At the r2SCAN+rVV10 level, the reaction Hf(NMe2)* + F* + Ga(NMe2)3(g) → Hf(NMe2)2* + GaF(NMe2)2(g) at the added Hf atom (originally bonded to 6 F) on HfF4(100) with one added HfF4 unit (1.52 nm² cell) (remark: not checked against measurements) shows a ΔE of ligand uptake of 0.37 eV.

At the DFT-HSE06 level, the Ag-Li pair (AgZn–LiZn) in wurtzite OZn (space group P6_3mc) (charge 0, spin 1, about Cs symmetry, nucleus: O with 2 Zn at 1.98 Å, 1 Li at 2.05 Å and 1 Ag at 2.10 Å, 2.1 Å from the atom with the most spin) shows a ¹⁷O Fermi contact term of -23.4 MHz, an anisotropic part b of the ¹⁷O hyperfine interaction (A∥ = a_iso + 2b) of -37.1 MHz, a ¹⁷O quadrupole coupling constant of -9.61 MHz, an electric field gradient asymmetry parameter of 0.30, a Voronoi spin population of the atom of 0.502 electrons and a PAW-sphere s spin population of the atom of 0.009 electrons.

At the r2SCAN+rVV10 level, the band of the Si-O stretch of OH bonded to Hf and Si (one mode per cell) at the reacting site after the step O-HfBr3* + NH3 → O-HfBr2(NH2)* + HBr (earlier: HfBr4 binds at O-H and loses Br as HBr) on alpha-cristobalite SiO2 (101) surface carrying 4.9 × 10¹⁴ single silanols/cm² (supercell cross-section 1.6 nm²) (remark: the product may have lower forms) shows a mean bond distance of the stretching bonds of 1.673 Å and a longitudinal interatomic force constant (Cartesian IFC) of the bond of 19.0 eV/Å².

At the DFT-r2SCAN level, V_O near the interfaces of a Hf0.5Zr0.5O2/SiO2 bilayer on Si(001) (3.6 Å into the amorphous Hf0.5Zr0.5O2 from interface 2, the first interface of SiO2 with Hf0.5Zr0.5O2, at a site bonded to 1 Hf + 3 Zr) (remark: one site in one model; a metastable level in HSE06; the glass itself may hold the carrier; a nearby site is lower; a lower state of another sort isn't counted; the same calculation in HSE06 missed its lab check) shows a (+1/0) charge transition level above the Si VBM of 0.40 eV.

At the DFT-HSE06 level, the Ga-Ti pair (GaZr–TiZr) in monoclinic O2Zr (space group P2_1/c) (charge 0, spin 1/2, about C1 symmetry, nucleus: O with 1 Ti at 2.08 Å and 3 Zr at 2.19 to 2.38 Å, 2.47 Å from the atom with the most spin) (remark: a lower, rearranged state exists) shows a ¹⁷O A-tensor eigenvalue of smallest magnitude of -9.51 MHz, an intermediate-magnitude principal value of the ¹⁷O hyperfine tensor of -9.82 MHz, a ¹⁷O principal hyperfine coupling constant (largest in magnitude) of -46.6 MHz and an A_iso^core(¹⁷O) of 10.2 MHz.

At the r2SCAN+rVV10 level, the band of the skeletal bend at N bonded to two C and two Ir (mixed with the skeletal bend at Ir bonded to 9 Ir and N; antisymmetric Ir-N stretch of N bonded to two C and two Ir; the 2nd highest in wavenumber of 3 such; one mode per cell) at the reacting site after the step Hf(NMe2)4 → Hf(NMe2)3* + NMe2* on bare Ir(111) (1.0 nm² cell) (remark: such values missed their lab check in r2SCAN+rVV10; the product may have lower forms) shows a harmonic wavenumber of 427 cm-1 and a vibrational wavenumber in the harmonic approximation with hydrogen exchanged for deuterium of 374 cm-1.

According to optB88-vdW//rev-vdW-DF2, NiCl2* dissociation to NiCl* and Cl* on the Ni/Si-terminated NiSi(111) surface at a preadsorbed N(CH3)2 coverage of 3.5 nm⁻² (cell cross-section 1.16 nm^2) (remark: the same calculation in rev-vdW-DF2 missed its lab check on clean surfaces' barriers; the layer rearranges into a higher form than its reference, and a lower one may exist) has an Ea of the reverse step, with the products adsorbed apart as the reference of 1.33 eV, an apparent activation energy relative to the gas-phase reactant of -2.87 eV and a transition-state energy relative to that on the clean surface, both referenced to the gas phase of 0.95 eV.

At the DFT-r2SCAN level, Sc replacing Ti (ScTi) in CTi (space group Fm-3m) (remark: not checked against measurements) shows a Sc impurity formation energy, referenced to bulk Sc and bulk Ti of 1.31 eV.

According to DFT-HSE06, Al on Si's site next to Se on Si's site in diamond cubic Si (space group Fd-3m) (charge 0, spin 1/2, about C3v symmetry, nucleus: Si with 4 Si at 2.35 to 2.36 Å, 5.81 Å from the atom with the most spin, mean of 6 alike) (remark: probably depends on the cell's size; the isotropic part lacks core polarization) has an isotropic part of the ²⁹Si hyperfine tensor of -18.8 MHz and an anisotropic ²⁹Si hyperfine constant b (A∥ = a + 2b) of -0.55 MHz.

According to RPBE//rev-vdW-DF2, the reaction SiH2I2* → SiHI2* + H* on Ru/Si-terminated CsCl-type RuSi(110) precovered with 6.2 CO per nm² (0.97 nm² cell) (remark: the clean surface's value is doubtful) has a transition-state energy relative to that on the clean surface, both referenced to the gas phase of 1.75 eV.

According to r2SCAN with HSE06 band edges, Y replacing Nb (YNb) in ferroelectric LiNbO3 (under the most favourable growth conditions for the dopant, Δμ_Y = -8.67 eV and Δμ_Nb = -7.72 eV relative to the elemental phases) (remark: not checked against measurements) has an E_f(q = 0, EF = E_VBM) of 4.25 eV.

At the LAK ΔSCF on r2SCAN geometries level, a Ga atom (neighbours O at 1.83, 1.87 and 1.88 Å; H at 1.58 Å; nearest metal In at 3.04 Å; 1.58 Å from the defect) at an O vacancy holding one H (charge -1; as H on metal; the missing O was bonded to 1 Ga and 3 Zn; nearest metals Zn at 1.7 Å, Ga at 2.1 Å, Zn at 2.5 Å, Zn at 2.8 Å and In at 2.8 Å) in a-InGaZnO (In:Ga:Zn = 2:1:2) (remark: not checked against measurements; a learned potential made the glass; it may ionize in a larger cell; metals trap two of the electrons, and in HSE06 such forms are almost never as stable as charge +1; without the cell's charged background, about 0.2 eV higher per unit of positive charge) shows a Ga 2p chemical shift in binding energy, referenced to the average of all Ga sites in the defect-free film of -0.29 eV.

According to LC-ωPBE-D3(BJ)/SMD//B3LYP-D4, the scission of the Si-N bond of SiF3-NHSiF3 (a Si3N4 model cluster) by OH⁻ in aqueous solution (extra explicit waters: 3, etchant: 1 M, mechanism: associative) (remark: this method missed its lab check; in ωB97M-V/SMD it lies below a neighboring minimum, so is no barrier from that side) has a Gibbs energy at 25 °C of the second transition state, where the silicon–oxygen bond forms, referenced to infinitely separated reactants of -60.9 kJ/mol.

At the DFT-HSE06 level, C on N's site next to O on N's site in Si2N2O (space group Cmc21) (charge +1, spin 1/2, about C1 symmetry, nucleus: Si with 2 O at 1.59 to 1.78 Å, 1 N at 1.69 Å and 1 C at 1.79 Å, 1.79 Å from the atom with the most spin) shows a Voronoi spin population of the atom of 0.018 electrons, a PAW-sphere s spin population of the atom of -0.005 electrons, a net p-electron spin within the atom's projector augmented-wave sphere of -0.005 electrons and a d-orbital spin population in the atom's PAW sphere of 0.011 electrons.

According to PBE0-D3(BJ) on r2SCAN+rVV10 geometries, the reaction Zr-O + H2 → Zr-H + H-O of one molecule with one Zr-O bond in amorphous phase of Zr2Al2O7 (averaged over 3 representative bonds) (remark: the same calculation in r2SCAN+rVV10 missed its lab check on reaction energies; a learned potential made the glass; the search is unsure in glasses with a metal; at some sites the attacked bond doesn't fully break) has an E(product) − E(empty glass) − E(free molecule) of 1.61 eV.

According to binary-encounter-Bethe (BEB) theory on G0W0 levels//ωB97X-D3(BJ), gaseous HfCl3(NC4H8) (name: trichloro(pyrrolidino)hafnium) (remark: not checked against measurements) has a total electron-impact ionization cross section Q_ion(70 eV) of 27.2 Å², a total electron-impact ionization cross section Q_ion(100 eV) of 26.2 Å², a total electron-impact ionization cross section Q_ion(200 eV) of 20.5 Å², a total electron-impact ionization cross section Q_ion(500 eV) of 11.9 Å² and a total electron-impact ionization cross section Q_ion(1000 eV) of 7.18 Å².

According to r2SCAN+rVV10//rev-vdW-DF2, the reaction Cu(CH3CH(CH2)CH3)* + H* → Cu* + CH3CH(CH3)CH3* on Al/Cu-terminated θ-CuAl2(101) (remark: this method puts whole depositions too far uphill; a bond is so stretched that an adsorbate may be little more than its pieces) has a ΔrE for separately adsorbed species of -0.19 eV.

At the DFT-HSE06 level, the Ga-Ga pair (GaMg–GaMg) in B1 MgO (charge +1, spin 1/2, about C2v symmetry, nucleus: O with 2 Ga at 2.03 to 2.27 Å and 4 Mg at 2.05 to 2.21 Å, 2.27 Å from the atom with the most spin, mean of 2 alike) (remark: this charge is never the stable one) shows a net p-electron spin within the atom's projector augmented-wave sphere of 0.049 electrons.

At the r2SCAN+rVV10 on rev-vdW-DF2 geometries level, an ordered monolayer of the sulfonic acid C4H10O3S (R-SO3H → RSO3* + ½ H2, R = butyl) on clean RuAl(110) surface (remark: this kind of calculation missed its lab check; r2SCAN+rVV10's magnetism here may be an artefact) shows a coverage Γ with the lowest energy per adsorbed molecule (3.19 or 3.99) of 3.19 molecules/nm².

At the DFT-HSE06 level, the O interstitial near the SiO2/4H-SiC(1-100) interface (4.7 Å deep in a-SiO2 from interface 2, 1 O + 1 Si bonded in charge state 0, 2 Si bonded in charge state -2) (remark: one site in one model; this method missed its lab check) shows a -1/-2 trap level above the valence band edge of amorphous SiO2 of 3.79 eV and a separation between the amorphous SiO2 conduction-band edge and the -1/-2 trap level, EC − Et of 3.69 eV.

At the r2SCAN+rVV10 level, a neutral Sb atom on N's site in H-covered AlN(0001)-2×2 with N adatoms (slab area 1.00 nm² per cell) (remark: charges from the smooth valence density) shows a Bader charge of the Sb atom (in the sixth atomic layer) of -2.10 e.

At the DFT-r2SCAN level, an O atom (bonded to 2 Ga and 1 Zn; 3.47 Å from the defect) at interstitial H (charge -1; as a hydroxyl; nearest metals Ga at 2.4 Å, Zn at 2.4 Å, In at 2.7 Å, Ga at 3.0 Å and Ga at 3.0 Å) in a-InGaZnO (In:Ga:Zn = 1:3:2) (remark: not checked against measurements; a learned potential made the glass; metals trap two of the electrons, and in HSE06 such forms are almost never as stable as charge +1; without the cell's charged background, about 0.2 eV higher per unit of positive charge; with the core hole its sign may differ) shows an initial-state contribution to the O 1s binding energy shift from the average over O atoms in the defect-free film of -0.02 eV and an O 1s binding energy shift without final-state effects, relative to the same atom in the absence of the defect of 0.03 eV.

According to LC-ωPBE-D3(BJ)/SMD//B3LYP-D4, the SiF3-NHSiH3 + H2O reaction in aqueous solution (Si–N cleavage, silicon nitride cluster model) (in neat water with 6 additional explicit waters, associative route) (remark: this method missed its lab check; in ωB97M-V/SMD it lies below a neighboring minimum, so is no barrier from that side; the vibrations don't confirm a saddle) has a G(TS1) − G(separated reactants) for Si–O bond formation with H transfer at 25 °C of 25.6 kJ/mol.

According to DFT-HSE06, a substitutional Ba dopant (BaC) in diamond (C) (in the q = -2 charge state) (remark: from a small supercell, whose images affect the defect strongly) has a direction-independent on-site spring constant k of barium of 36.3 eV/Å².